{"compound": "indium zinc oxide (amorphous, 1 In per 1 Zn)", "system": "Zn atom (bonded to 4 O; 2.49 Å from the defect) at interstitial H (charge +1; as a hydroxyl; nearest metals Zn at 2.5 Å, Zn at 2.5 Å, In at 2.8 Å, In at 2.9 Å and In at 3.1 Å)", "method": "r2SCAN meta-GGA", "remark": "such values missed their lab check; a learned potential made the glass", "⁶⁷Zn quadrupolar coupling constant C_Q [MHz]": 20.2, "EFG tensor asymmetry": 0.22}
{"compound": "W_Ni at the (110) twin boundary of MnP-type NiSi", "system": "one solute atom per 0.68 nm²", "method": "r2SCAN meta-GGA", "remark": "not checked against measurements; the fracture surfaces are metastable", "solute-induced change in the work of separation per solute atom in the Rice-Wang model, lowest-energy site on either fracture surface (negative = embrittling) [eV]": 0.02, "ΔW_sep (solute at its lowest-energy fracture-surface site) [J m⁻²]": 0.00, "free-surface segregation energy ΔE_seg^FS in NiSi, relative to the solute on a substitutional bulk site, for the most stable site on either fracture surface (negative = segregation favored) [eV]": -0.39}
{"compound": "beta-Si3N4", "space_group": "P63/m, No. 176", "system": "Al dopant on a Si site, charge -1, Cs symmetry", "method": "r2SCAN meta-GGA", "mean Al–N distance (defect Al to 4 N neighbours) [angstrom]": 1.829, "total spin moment m_spin [μB]": 0}
{"compound": "the gas-phase dissociative ionization e⁻ + Al(OH)2 → Al(OH) + OH⁺ + 2 e⁻", "method": "r2SCAN-D4//ωB97X-D3(BJ)", "remark": "not checked against measurements", "reaction threshold energy from thermochemistry at 0 K [eV]": 16.56}
{"compound": "quartz (SiO2)", "space_group": "P3221, No. 154", "system": "Ga dopant on a Si site, in its lowest form at each charge", "method": "HSEsol", "remark": "not checked against measurements", "charge-state transition level (0/−) referenced to the VBM [eV]": 1.32, "pressure coefficient of the (0/-1) charge transition level with respect to the valence band edge [meV/GPa]": 5, "pressure coefficient of the depth of the (0/-1) charge transition level below the conduction band edge [meV/GPa]": 99}
{"compound": "the reaction Mo(PhEt)2* → Mo(PhEt)* + PhEt* on Mo(110) precovered with 9.1 H per nm²", "system": "1.75 nm² cell, PhEt: ethylbenzene", "method": "optB88-vdW//rev-vdW-DF2", "remark": "the same calculation in rev-vdW-DF2 missed its lab check on clean surfaces' barriers; the path may rise further; any barrier to entering the layer is left out; only an estimate, as no saddle converged", "energy of the activated complex relative to the reactant in the gas phase [eV]": -0.58}
{"compound": "zinc-blende InP", "space_group": "F-43m", "system": "interstitial P, charge +2, spin 1/2, about C3v symmetry, nucleus: In with 5 P at 2.50 to 2.91 Å, 2.91 Å from the atom with the most spin, mean of 3 alike", "method": "r2SCAN on HSE06 geometries", "remark": "this charge is never the stable one", "Voronoi spin population of the atom [electrons]": 0.009}
{"compound": "gallium zinc oxide (amorphous, 1 Ga per 5 Zn)", "system": "O atom (bonded to 2 Ga and 1 Zn; 3.29 Å from the defect) at an O vacancy (charge 0; the missing O was bonded to 1 Ga and 2 Zn; nearest metals Ga at 1.6 Å, Zn at 1.7 Å, Zn at 2.4 Å, Zn at 2.8 Å and Zn at 2.8 Å)", "method": "LAK on r2SCAN geometries", "remark": "such values missed their lab check; a learned potential made the glass", "¹⁷O NMR quadrupolar coupling parameter C_Q [MHz]": 4.47}
{"compound": "La2O3 (0001) (hexagonal, hydroxylated, 10.0 OH/nm²)", "system": "reaction O-H* + Hf(NEtMe)4 → O-Hf(NEtMe)3* + HNEtMe (first ligand exchange), 1.20 nm² cell", "method": "RPBE//r2SCAN+rVV10", "remark": "not checked against measurements", "precursor-state adsorption energy before reaction (negative = bound) [eV]": 1.22, "E(separated products) − E(separated reactants) [eV]": -0.59, "E_rxn at the most stable site found (separated products vs. separated reactants) [eV]": -0.82, "reaction energy ΔE, separated reactants → adsorbed products (before desorption) [eV]": 0.40, "desorption energy of the gaseous product [eV]": -0.99}
{"compound": "cleavage of iodine from surface-bound SiI2OCH3, with SiIOCH3 and I both staying adsorbed, on NbSi2(10-12) terminated by silicon", "method": "rev-vdW-DF2", "remark": "not checked against measurements; the surface itself rearranges", "reaction energy E_rxn, non-interacting separate adsorbates [eV]": -0.41}
{"compound": "transition state for H diffusion into Co/Si-terminated CoSi(100)", "system": "1.3 H atoms/nm², between its most stable site on the surface and that up to 2.15 Å deep", "method": "rev-vdW-DF2", "wavenumber ν̃ of the lower of two localised H modes across the path in a static lattice [cm-1]": 1222, "H vibrational frequency (higher of two transverse modes, frozen lattice) [cm-1]": 1930}
{"compound": "bare W(100)", "system": "one impact of a neutral 8 eV He atom, incident along the normal, on a line that passes 1.86 Å from W at the top and 1.99 Å from W at the top, slab at 0 K, depths below the host's highest atom, negative above it", "method": "r2SCAN molecular dynamics", "remark": "one trajectory, not a mean", "nearest-neighbor distance of the projectile at t = 0.7 fs [angstrom]": 3.50, "nearest-neighbor distance of the projectile at t = 4 fs [angstrom]": 2.97, "nearest-neighbor distance of the projectile at t = 7.4 fs [angstrom]": 2.50, "nearest-neighbor distance of the projectile at t = 10.9 fs [angstrom]": 2.12, "nearest-neighbor distance of the projectile at t = 14.7 fs [angstrom]": 1.89, "nearest-neighbor distance of the projectile at t = 19.3 fs [angstrom]": 1.59}
{"compound": "the aqueous oxidation of the Ge-H bond of Ge(GeH3)F2-H (a cluster model of germanium) by HO2⁻", "system": "3 further explicit waters, etchant at 1 mol/L, multistep oxidation", "method": "ωB97M-V/SMD//B3LYP-D4", "remark": "this method missed its lab check; probably too high, as this functional overestimates saddles with a long O-O bond", "electronic energy of the second transition state relative to the separated reactants (H-O forms, Ge-H breaks, O-O breaks and H transfer) [kJ/mol]": 34.1}
{"compound": "monoclinic HfO2", "space_group": "P21/c", "system": "Sn on Hf's site next to interstitial N, charge +3, atom: Sn with 6 O at 1.96 to 2.34 Å and 1 N at 2.29 Å, part of the defect", "method": "r2SCAN meta-GGA", "ground-state partial charge on tin from Bader analysis [e]": 2.50}
{"compound": "fourth intermediate in the aqueous cleavage of the Si-N bond of Si(NH2)3-N(SiH3)2 (a cluster model of silicon nitride) by HF", "system": "3 further explicit waters, etchant at 1 mol/L, associative path; at this point: adduct", "method": "ωB97M-V/SMD//B3LYP-D4", "Wiberg index of the scissile Si–N bond to the leaving group": 0.35, "IAO atomic charge at the Si centre [e]": 1.75, "IAO charge q(N) of the leaving atom [e]": -1.08}
{"compound": "clean Si(001)-2×1, strained by −1.5% in its plane", "system": "reaction Ge (adatom) + Si (top layer) → Ge (top layer) + Si (adatom) (an adatom's exchange into the top layer), 2.29 nm² cell", "method": "RPBE//r2SCAN+rVV10", "remark": "not checked against measurements; a bare dimer is flat rather than buckled in some state; a spin crossing wasn't calculated; its electronic state is in doubt", "barrier height [eV]": 1.27, "reverse barrier [eV]": 0.92}
{"compound": "TiO2 with a rutile-type crystal structure", "system": "(110) film at -0.5% biaxial strain, space group Cmmm", "method": "DFT-LDA", "remark": "not checked against measurements", "strain energy with respect to the stress-free structure [meV per formula unit]": 3.0, "average in-plane stress (tensile positive) [GPa]": -3.3}
{"compound": "bare TiN(100) slab", "system": "tricarbonyl(cycloheptatriene)molybdenum adsorbed on a full inhibitor layer of acetic acid (bound by AcOH → C2H3O2* + ½ H2; 5.6 per nm²), 1.78 nm² cell, gas at 10 Pa", "method": "transition-state theory on r2SCAN+rVV10", "remark": "not checked against measurements; with estimated vibrations", "log10 of the equilibrium fractional coverage by the intact molecule at 250 °C, ignoring reactions": -8.7}
{"compound": "reaction SiBr2(g) + e⁻ → SiBr(g) + Br⁻(g)", "method": "CCSD(T)//ωB97X-D3(BJ)", "remark": "not checked against measurements", "reaction threshold energy from thermochemistry at 0 K [eV]": 0.36}
{"compound": "AlCl overlayer on Rh(211)", "system": "1.07 nm² cell", "method": "RPBE//rev-vdW-DF2", "remark": "not checked against measurements", "average adsorption energy per adsorbate at a coverage of 0.9 nm⁻² (negative if bound) [eV]": -3.50, "average adsorption energy per adsorbate at a coverage of 2.8 nm⁻² (negative if bound) [eV]": -3.39, "average adsorption energy per adsorbate at a coverage of 4.7 nm⁻² (negative if bound) [eV]": -3.26, "average adsorption energy per adsorbate at a coverage of 7.5 nm⁻² (negative if bound) [eV]": -3.15, "average adsorption energy per adsorbate at a coverage of 9.4 nm⁻² (negative if bound) [eV]": -2.99, "average adsorption energy per adsorbate at a coverage of 11.2 nm⁻² (negative if bound) [eV]": -2.71}
{"compound": "H_i in amorphous InGaZnO4 with a low mass density of 5.53 g/cm³", "system": "168-atom sample no. 8", "method": "HISS", "remark": "a learned potential made the glass; not checked against measurements", "charge transition level ε(+1/-1) below the CBM using the lowest-energy site of each charge state (-1 state restricted to the hydride) [eV]": -0.41, "energy of the conduction band minimum relative to the (+1/-1) transition level, between each charge state's most favourable site [eV]": -0.05}
{"compound": "the gas-phase dissociative ionization e⁻ + Ga(NMe2)3 → Ga(NMe2)2 + NMe2⁺ + 2 e⁻", "method": "PBE0-D3(BJ)//ωB97X-D3(BJ)", "remark": "not checked against measurements; a ground state's spin is unsure; the ion is taken intact, though it has a lower isomer", "reaction threshold energy from thermochemistry at 0 K [eV]": 11.68}
{"compound": "tetragonal CaIr2Ge2", "space_group": "I4/mmm, No. 139", "system": "r2SCAN structure", "method": "r2SCAN + Boltzmann transport with a constant mean free path", "remark": "not checked against measurements", "transverse ordinary magnetoresistance Δρ/ρ0 (three-axis mean, B × mean free path = 100 T·nm) [%]": 0.45, "transverse ordinary magnetoresistance Δρ/ρ0 (three-axis mean, B × mean free path = 1000 T·nm) [%]": 16, "three-axis-averaged longitudinal orbital magnetoresistance at Bλ = 100 T·nm [%]": 0.17, "three-axis-averaged longitudinal orbital magnetoresistance at Bλ = 1000 T·nm [%]": 7.5}
{"compound": "Si", "space_group": "P63/mmc", "system": "extrinsic stacking fault on (0001)", "method": "LDA on r2SCAN geometries", "remark": "not checked against measurements", "planar fault energy [mJ/m²]": -88.1}
{"compound": "structurally distorted (100)-oriented cubic TaN with a bare surface", "system": "Si atom (bonded to 3 C and Cl) of intact adsorbed SiMe3Cl, coverage 0.65 per nm²", "method": "RPBE ΔSCF on r2SCAN+rVV10 geometries", "remark": "not checked against measurements; the thin slab distorts; the surface is metastable, as it has a lower form; the slab is probably too thin, so it may be 0.4 eV off; at best metastable, as a reacted form is lower; the hole is probably overscreened in this small cell", "binding-energy shift ΔEB of the Si 2p3/2 level from that of Si bound to 3 C and Cl in gaseous (CH3)3SiCl after addition of the adsorbate-free surface's work function φ [eV]": -1.32}
{"compound": "gaseous SeMe(NHMe)", "system": "name: methyl(methylamido)selenium", "method": "ωB97X-D3(BJ)", "zero-point energy [eV]": 2.520}
{"compound": "wurtzite GaN with Gd on 16.7% of the cation sites", "system": "(0001) film at -2% biaxial strain, one quasi-random Ga40Gd8N48 cell, uniform polarization reversal through the layered hexagonal structure", "method": "DFT (PBEsol)", "remark": "the same calculation in r2SCAN+rVV10 missed its lab check; real films switch at far lower fields", "intrinsic switching field from the maximum slope of the energy path, forward [MV/cm]": 44.5, "ideal coercive field from the steepest point of the switching energy profile, backward [MV/cm]": 43.4}
{"compound": "gas-phase dissociation SnCl2(NMe2) → SnCl2 + NMe2", "method": "PBE0-D3(BJ)//ωB97X-D3(BJ)", "remark": "not checked against measurements", "bond dissociation energy (BDE) at 0 K [eV]": 1.05}
{"compound": "freestanding (001)-oriented rutile GeO2 (P42/mnm) film 9 cation layers thick", "system": "bare", "method": "r2SCAN+rVV10", "remark": "not checked against measurements", "surface formation energy (mean of both faces) [J m⁻²]": 2.6, "ΔE vs. bulk rutile (P42/mnm) [meV per cation]": 694.6, "absolute vacuum-level difference between the two surfaces [eV]": 0.00}
{"compound": "the gas-phase ion-pair formation e⁻ + In(NEtMe)2 → In(NEtMe)⁻ + NEtMe⁺ (rearranged) + e⁻", "method": "ωB97M-V//ωB97X-D3(BJ)", "remark": "not checked against measurements", "reaction threshold energy from thermochemistry at 0 K [eV]": 5.73}
{"compound": "gas-phase reaction RuCl4 + CH3OH → Ru(CH3O)Cl3 + HCl", "method": "transition-state theory with Eckart tunneling on PW6B95-D3(BJ)//ωB97X-D3(BJ)", "remark": "the same calculation in ωB97M-V missed its lab check on rates; a ground state's spin is unsure", "log₁₀[k∞(100 °C)/(cm³ molec⁻¹ s⁻¹)]": -17.4, "log₁₀[k∞(200 °C)/(cm³ molec⁻¹ s⁻¹)]": -16.6, "log₁₀[k∞(300 °C)/(cm³ molec⁻¹ s⁻¹)]": -16.0, "log₁₀[k∞(400 °C)/(cm³ molec⁻¹ s⁻¹)]": -15.6}
{"compound": "clean RuAl(110) surface after uptake of 16.0 Br atoms/nm²", "system": "1.00 nm² cell", "method": "r2SCAN+rVV10", "remark": "a rebuilt layer, which a real surface needn't reach; r2SCAN+rVV10's magnetism here may be an artefact", "mean net Bader charge before modification, lifted surface Al atoms bonded to 4 added Br atoms [e]": 1.72, "average Bader charge after modification on lifted surface Al bonded to 4 added Br [e]": 2.36}